1. cubic antiperovskite Sr₃BiN: r2SCAN volume 28 Å³/atom
2. tetragonal SrAgTeF (P4/nmm, tetragonal): r2SCAN calculated band gap 1.9 eV
3. YAgTe2 (P-421m): derived from a search for surface states (r2SCAN+rVV10) share of the crystal's semilocal gap that the face keeps 100 %
4. cubic MgPtBi(111) slab (F4̄3m, cubic): r2SCAN surface energy 0.8 J/m2
5. Cr2Ir (Fd-3m), (331) surface, no spin: r2SCAN work function 4.6 eV
6. NaPO2NH (R-3): r2SCAN elongation of the equilibrium shape 1.32, flatness of the equilibrium shape 1, share of the equilibrium shape on its main form of face 53 %, mean surface energy of the equilibrium shape 0.39 J/m², formation energy of a 5 nm particle -1.599 eV per atom, sphericity of the equilibrium shape 0.899
7. triclinic Sr₈Al₁₁MoO₂₄Se₂ (P1, triclinic): HSE06 calculated band gap 2.0 eV
8. La3Zn2Sn2 (Immm): PBEsol net moment 0.0 μB/atom